First-principles data

Within HSE06 ΔSCF on r2SCAN+rVV10 geometries, a surface O atom (bonded to 3 Zr, and to Ta of the adsorbate; 0.9 Å below the adsorbate-free surface's top heavy atom) beside the adsorbed product of the step O-H* + Ta(NtBu)(NEt2)3 → O-Ta(NtBu)(NEt2)2* + HNEt2 on surface-hydroxylated m-ZrO₂(-111) (4.5 OH_br/nm²) (adsorbed at an areal density of 0.75/nm²) (remark: its lab check passed, but had no case like this; the product may have lower forms) is found to have an O 1s binding energy (referenced to the vacuum level of the adsorbate-free surface, calibrated to one measured line) of 534.65 eV and an O 1s CLS relative to the substrate component of 0.02 eV. Within r2SCAN ΔSCF on r2SCAN+rVV10 geometries, an O atom (in C5HF6O2; bonded to C, and to Hf of the surface; one of 2 alike) of reacted hexafluoroacetylacetone (enol) (split into C5HF6O2 (on Hf) and H (on O)) on fluorinated (001)-oriented m-HfO₂ slab with 7.6 bridge-bonded F atoms per nm² (adsorbed at an areal density of 0.95/nm²) (remark: its lab check passed, but had no case like this; one of several forms of this termination; the surface is metastable, as it has a lower form; other products may be lower) is found to have an O 1s binding energy (referenced to the vacuum level of the adsorbate-free surface, calibrated to one measured line) of 537.87 eV, an O 1s CLS relative to the substrate component of 1.43 eV, an initial-state term of ΔEB(O 1s) relative to the substrate line of 0.66 eV and an O 1s core-level shift from the substrate line (final-state part only) of 0.77 eV. Within r2SCAN ΔSCF on r2SCAN+rVV10 geometries, an O atom (in C3H8O3V; bonded to V; accepting an H bond from O) of the adsorbed product of the step O-VO(OiPr)2* + H2O → O-VO(OH)(OiPr)* + iPrOH (earlier: VO(OiPr)3 binds at O-H and loses OiPr as iPrOH) on α-cristobalite SiO2(101) with 4.9 single silanols per nm² (coverage 0.61 per nm²) (remark: its lab check passed, but had no case like this; the product may have lower forms) is found to have an O 1s binding energy (referenced to the vacuum level of the adsorbate-free surface, calibrated to one measured line) of 536.94 eV, an O 1s CLS relative to the substrate component of -1.04 eV, an initial-state term of ΔEB(O 1s) relative to the substrate line of 0.31 eV and an O 1s core-level shift from the substrate line (final-state part only) of -1.35 eV. Within r2SCAN ΔSCF on r2SCAN+rVV10 geometries, a surface O atom (bonded to 2 Al, and to Zr of the adsorbate; 0.1 Å above the adsorbate-free surface's top heavy atom; one of 2 alike) beside the adsorbed product of the step O-H* + O-Zr(C5H5)(NMe2)2* → (O)2Zr(C5H5)(NMe2)* + HNMe2 (earlier: ZrCp(NMe2)3 binds at O-H and loses NMe2 as HNMe2) on hydroxylated α-Al2O3(0001), with 15.3 bridging OH per nm² (coverage 0.73 per nm²) (remark: its lab check passed, but had no case like this; the product may have lower forms) is found to have an O 1s binding energy (referenced to the vacuum level of the adsorbate-free surface, calibrated to one measured line) of 533.95 eV, an O 1s CLS relative to the substrate component of -0.29 eV, an initial-state term of ΔEB(O 1s) relative to the substrate line of 0.08 eV and an O 1s core-level shift from the substrate line (final-state part only) of -0.37 eV.